DFT results

B on Si's site next to F on O's site in HfSiO4 (I41/amd) (charge 0, Cs symmetry, atom: the defect's B, with 3 O as neighbours) was studied in r2SCAN, where its largest eigenvalue of the on-site force-constant matrix (all other atoms held fixed) equals 46.5 eV/Å², its middle eigenvalue of the on-site force-constant matrix with all other atoms held fixed equals 37.4 eV/Å² and its on-site IFC (softest axis, other atoms fixed) equals 14.9 eV/Å².
Zr at the Hf position neighboring an O interstitial in monoclinic HfO$_{2}$ (charge 0, at a 3-fold site of O, C1 symmetry, atom: the defect's O, with 1 O, 1 Zr and 2 Hf as neighbours) was studied in r2SCAN, where its largest eigenvalue of the on-site force-constant matrix (all other atoms held fixed) equals 27.1 eV/Å², its middle eigenvalue of the on-site force-constant matrix with all other atoms held fixed equals 10.1 eV/Å² and its on-site IFC (softest axis, other atoms fixed) equals 4.80 eV/Å².
Within r2SCAN, C on Si's site next to P on Si's site in α-quartz SiO2 (P3221) (charge +1, C1 symmetry, atom: the defect's C, with 3 O as neighbours) is found to have a largest eigenvalue of the on-site force-constant matrix (all other atoms held fixed) of 76.6 eV/Å², a middle eigenvalue of the on-site force-constant matrix with all other atoms held fixed of 72.5 eV/Å² and an on-site IFC (softest axis, other atoms fixed) of 17.4 eV/Å².
Within r2SCAN, C at a substitutional site neighboring an interstitial N atom in diamond cubic Si (charge 0, C1 symmetry, atom: the defect's N, with 3 Si as neighbours) is found to have a largest eigenvalue of the on-site force-constant matrix (all other atoms held fixed) of 29.7 eV/Å², a middle eigenvalue of the on-site force-constant matrix with all other atoms held fixed of 23.5 eV/Å² and an on-site IFC (softest axis, other atoms fixed) of 4.42 eV/Å².
As on Si's site next to C on Si's site in 4H-SiC (P63mc) (4H polytype, charge +1, C1 symmetry, atom: the defect's C, with 4 C as neighbours) was studied in r2SCAN (remark: the defect has a further local mode, which wasn't calculated), where its largest eigenvalue of the on-site force-constant matrix (all other atoms held fixed) equals 21.9 eV/Å², its middle eigenvalue of the on-site force-constant matrix with all other atoms held fixed equals 21.3 eV/Å² and its on-site IFC (softest axis, other atoms fixed) equals 21.0 eV/Å².
N on the Ga site in wurtzite GaN (charge +1, C3v symmetry, atom: the defect's N, with 3 N as neighbours) was studied in r2SCAN, where its largest eigenvalue of the on-site force-constant matrix (all other atoms held fixed) equals 21.5 eV/Å², its middle eigenvalue of the on-site force-constant matrix with all other atoms held fixed equals 20.0 eV/Å² and its on-site IFC (softest axis, other atoms fixed) equals 11.6 eV/Å².
N at the O position neighboring W at the Hf position in ordered Hf$_{0.5}$Zr$_{0.5}$O$_{2}$ (Pc, monoclinic) (polar orthorhombic phase, Hf and Zr in alternate (001) planes, charge +1, at a 3-fold site of O, C1 symmetry, atom: the defect's N, with 1 W, 1 Hf, 1 Zr and 6 O as neighbours) was studied in r2SCAN, where its largest eigenvalue of the on-site force-constant matrix (all other atoms held fixed) equals 45.5 eV/Å², its middle eigenvalue of the on-site force-constant matrix with all other atoms held fixed equals 9.58 eV/Å² and its on-site IFC (softest axis, other atoms fixed) equals 7.57 eV/Å².
Within r2SCAN, N at the O position neighboring an interstitial H atom in wurtzite ZnO (charge 0, Cs symmetry, atom: the defect's H, with 1 N as neighbours) is found to have a largest eigenvalue of the on-site force-constant matrix (all other atoms held fixed) of 37.7 eV/Å², a middle eigenvalue of the on-site force-constant matrix with all other atoms held fixed of 2.28 eV/Å², an on-site IFC (softest axis, other atoms fixed) of 2.04 eV/Å² and a H − D isotopic difference in harmonic zero-point vibrational energy (ZPVE) of 83 meV.
Within r2SCAN, B on Si's site next to P on Si's site in beta-Si3N4 (P63/m) (charge 0, C1 symmetry, atom: the defect's B, with 4 N as neighbours) is found to have a largest eigenvalue of the on-site force-constant matrix (all other atoms held fixed) of 21.9 eV/Å², a middle eigenvalue of the on-site force-constant matrix with all other atoms held fixed of 21.4 eV/Å² and an on-site IFC (softest axis, other atoms fixed) of 13.5 eV/Å².
Within r2SCAN, N at a substitutional site neighboring O at a substitutional site in diamond (C) (charge +1, C3v symmetry, atom: the defect's N, with 3 C as neighbours) is found to have a largest eigenvalue of the on-site force-constant matrix (all other atoms held fixed) of 49.5 eV/Å², a middle eigenvalue of the on-site force-constant matrix with all other atoms held fixed of 47.8 eV/Å² and an on-site IFC (softest axis, other atoms fixed) of 31.4 eV/Å².
Within r2SCAN, C at the Al position neighboring Ga at the Al position in alpha-Al$_{2}$O$_{3}$ (charge +1, C1 symmetry, atom: the defect's C, with 3 O as neighbours) is found to have a largest eigenvalue of the on-site force-constant matrix (all other atoms held fixed) of 67.8 eV/Å², a middle eigenvalue of the on-site force-constant matrix with all other atoms held fixed of 66.5 eV/Å² and an on-site IFC (softest axis, other atoms fixed) of 22.8 eV/Å².
Within r2SCAN, Si at the Ga position neighboring an O interstitial in Ga1 In1 O4 Zn1 (P2/m, monoclinic) (Ga and Zn ordered in rows, charge -1, C1 symmetry, atom: the defect's Si, with 5 O as neighbours) is found to have a largest eigenvalue of the on-site force-constant matrix (all other atoms held fixed) of 43.4 eV/Å², a middle eigenvalue of the on-site force-constant matrix with all other atoms held fixed of 32.7 eV/Å² and an on-site IFC (softest axis, other atoms fixed) of 25.4 eV/Å².